DFT results

Sr3Zn3Bi [P63/m] was studied in DFT-r2SCAN, where its width of hyperbolic range equals 0.60 eV and its mean interband ε2 from 800 to 2500 nm equals 17. Within DFT-r2SCAN, tetragonal LaMg5Ag4 [P4/mmm] is found to have a width of hyperbolic range of 0.00 eV and a mean interband ε2 from 800 to 2500 nm of 44. monoclinic Au3InGe [P2_1/m] was studied in DFT-r2SCAN, where its width of hyperbolic range equals 0.00 eV and its mean interband ε2 from 800 to 2500 nm equals 62. tetragonal Ba2CaAu4Ga3 [P-4m2] was studied in DFT-r2SCAN, where its width of hyperbolic range equals 0.00 eV and its mean interband ε2 from 800 to 2500 nm equals 39. orthorhombic ScCu3 [Pmmn] was studied in DFT-r2SCAN, where its width of hyperbolic range equals 0.00 eV and its mean interband ε2 from 800 to 2500 nm equals 31. tetragonal Pd3CuBe2 [P4/mmm] was studied in DFT-r2SCAN, where its width of hyperbolic range equals 0.00 eV and its mean interband ε2 from 800 to 2500 nm equals 23. Within DFT-r2SCAN, tetragonal Zr4NiIr [I422] is found to have a width of hyperbolic range of 0.00 eV and a mean interband ε2 from 800 to 2500 nm of 54. rhombohedral LaY2Ag2Al7 [R-3m] was studied in DFT-r2SCAN, where its width of hyperbolic range equals 0.00 eV and its mean interband ε2 from 800 to 2500 nm equals 29. rhombohedral TaMo6 [R-3] was studied in DFT-r2SCAN, where its width of hyperbolic range equals 0.00 eV and its mean interband ε2 from 800 to 2500 nm equals 31. Within DFT-r2SCAN, rhombohedral LaMgAg4In2 [R-3m] is found to have a width of hyperbolic range of 0.00 eV and a mean interband ε2 from 800 to 2500 nm of 40. Within DFT-r2SCAN, Mg3Al13 [Amm2] is found to have a width of hyperbolic range of 0.00 eV and a mean interband ε2 from 800 to 2500 nm of 60. Within DFT-r2SCAN, La2Pd3PtSi4 [P-4m2] is found to have a width of hyperbolic range of 0.00 eV and a mean interband ε2 from 800 to 2500 nm of 31. Within DFT-r2SCAN, rhombohedral Sc2SnS [R-3m] is found to have a width of hyperbolic range of 0.00 eV and a mean interband ε2 from 800 to 2500 nm of 32. Within DFT-r2SCAN, rhombohedral ordered Ga0.4Al0.6 [R-3m] is found to have a width of hyperbolic range of 0.00 eV and a mean interband ε2 from 800 to 2500 nm of 68. Within DFT-r2SCAN, BaCuIn6 [P4/mmm] is found to have a width of hyperbolic range of 0.00 eV and a mean interband ε2 from 800 to 2500 nm of 40. Within DFT-r2SCAN, tetragonal PdZnAl [I4mm] is found to have a width of hyperbolic range of 0.00 eV and a mean interband ε2 from 800 to 2500 nm of 16. Within DFT-r2SCAN, orthorhombic Zn3Al13 [Amm2] is found to have a width of hyperbolic range of 0.00 eV and a mean interband ε2 from 800 to 2500 nm of 46. Within DFT-r2SCAN, monoclinic Nb2V3W2 [C2/m] is found to have a width of hyperbolic range of 0.00 eV and a mean interband ε2 from 800 to 2500 nm of 51. tetragonal Fe7Ge [I4/mmm] was studied in DFT-r2SCAN, where its width of hyperbolic range equals 0.00 eV and its mean interband ε2 from 800 to 2500 nm equals 41. Within DFT-r2SCAN, monoclinic MgGa5 [C2/m] is found to have a width of hyperbolic range of 0.00 eV and a mean interband ε2 from 800 to 2500 nm of 86. tetragonal Y3ZnGa12 [P4/mmm] was studied in DFT-r2SCAN, where its width of hyperbolic range equals 0.00 eV and its mean interband ε2 from 800 to 2500 nm equals 73. Within DFT-r2SCAN, rhombohedral La3Rh8Bi [R3m] is found to have a width of hyperbolic range of 0.00 eV and a mean interband ε2 from 800 to 2500 nm of 60. orthorhombic Ho2NiGe6 [Amm2] was studied in DFT-r2SCAN, where its width of hyperbolic range equals 0.00 eV and its mean interband ε2 from 800 to 2500 nm equals 39. Within DFT-r2SCAN, tetragonal Sc5Ni2RhIn2 [P4/mbm] is found to have a width of hyperbolic range of 0.00 eV and a mean interband ε2 from 800 to 2500 nm of 43.